Computed values

CsMg2Cd2As3 (space group P-4m2) | rSCAN (remark: doubtful: it includes the strain energy of another functional's geometry) | ΔH_f -0.59 eV atom⁻¹
Mg3Hg5S8 (space group R3m) | DFT-PBEsol | ΔH_f -0.63 eV atom⁻¹
Ga2AlP3 (space group Cm), Cm order with 50% unlike pairs | DFT-r2SCAN | ΔH_f -0.59 eV atom⁻¹
WPBi (space group I4/mmm) | r2SCAN+rVV10 | ΔH_f 0.00 eV atom⁻¹
SrYCuS2Se (space group Cmcm) | SCAN (remark: doubtful: it includes the strain energy of another functional's geometry) | ΔH_f -1.90 eV atom⁻¹
InAl7N2Sb6 (space group Pmm2) | PET-OMAD-S (machine-learned potential) | ΔH_f -0.05 eV atom⁻¹
ZrGeO4 (space group P21/c) | DFT-r2SCAN | ΔH_f -2.72 eV atom⁻¹
TaTi2C (space group Cmmm) | RPA@r2SCAN (remark: doubtful: it includes the strain energy of another functional's geometry) | ΔH_f -0.41 eV atom⁻¹
Tl6OSe2 (space group P-3m1) | MACE-MPA-0 (machine-learned potential) | ΔH_f -0.44 eV atom⁻¹
CS2 (space group P42/mnm) | DFT-PBEsol (remark: doubtful: it includes the strain energy of another functional's geometry) | ΔH_f 0.37 eV atom⁻¹
Sr4Cu6AlGa (space group Fmm2) | DFT-PBEsol | ΔH_f -0.08 eV atom⁻¹
Lu2Fe2O3Se2 (space group I4/mmm) | SOGGA (remark: doubtful: it includes the strain energy of another functional's geometry) | ΔH_f -1.87 eV atom⁻¹
TaCo (space group R-3m) | PET-OMat-S (machine-learned potential) | ΔH_f 0.18 eV atom⁻¹
C12H12N2Po2 (space group P-1) | r2SCAN+D3(BJ) (remark: doubtful: the cell isn't fully relaxed) | ΔH_f 0.01 eV atom⁻¹
β-HgS (space group F-43m) | PET-OMAD-S (machine-learned potential) | ΔH_f -0.19 eV atom⁻¹; vs measured: formation enthalpy = -54 kJ/mol (black, cubic, 298 K)
Hf2Pt3Ru3 (space group Pmmm) | DFT-r2SCAN | ΔH_f -0.76 eV atom⁻¹
Pt4CoRhCu8 (space group P2/m) | DFT-r2SCAN (remark: doubtful: it includes the strain energy of another functional's geometry) | ΔH_f -0.07 eV atom⁻¹
NbCoAl5 (space group P4/mmm) | DFT-r2SCAN | ΔH_f -0.38 eV atom⁻¹
Zr3Ir2RhGa3 (space group P-62m) | PET-MAD-S 1.6 (machine-learned potential) (remark: doubtful: it relaxed to a cell whose proportions differ from the given one's by over 8%) | ΔH_f -0.95 eV atom⁻¹
B4N2AsSb (space group P-4m2) | DFT-PBEsol | ΔH_f 0.34 eV atom⁻¹
BiSeCl (space group P21/m) | r2SCAN+D3(BJ) | ΔH_f -0.77 eV atom⁻¹
CsNaZn2P2 (space group P4mm) | MACE-MPA-0 (machine-learned potential) | ΔH_f -0.39 eV atom⁻¹
La3YAu4Sn4 (space group C2/m) | BLYP (remark: doubtful: it includes the strain energy of another functional's geometry) | ΔH_f -0.72 eV atom⁻¹
Cd4Sn4S2Te5Se (space group P2/m) | DFT-r2SCAN | ΔH_f -0.38 eV atom⁻¹
Au2AlGaSe4 (space group I-4) | PET-OMAD-S (machine-learned potential) | ΔH_f -0.35 eV atom⁻¹
Ti3Fe4Sn (space group P4/mmm) | mBEEF (remark: doubtful: it includes the strain energy of another functional's geometry) | ΔH_f -0.27 eV atom⁻¹
Zr2TeSe (space group P-6m2) | AM05 | ΔH_f -1.14 eV atom⁻¹
GaSiSbN4 (space group R3) | MS2 (remark: doubtful: it includes the strain energy of another functional's geometry) | ΔH_f 0.08 eV atom⁻¹
Co4PdNi (space group Amm2) | DFT-PBEsol | ΔH_f 0.04 eV atom⁻¹
Zr4Ru2NiGa (space group R-3m) | SevenNet-0 (machine-learned potential) | ΔH_f -0.53 eV atom⁻¹
Sr2MgBi2 (space group Cmc21) | BLYP (remark: doubtful: it includes the strain energy of another functional's geometry) | ΔH_f -0.87 eV atom⁻¹
HfMoVTe6 (space group P3m1) | rev-vdW-DF2 | ΔH_f -0.37 eV atom⁻¹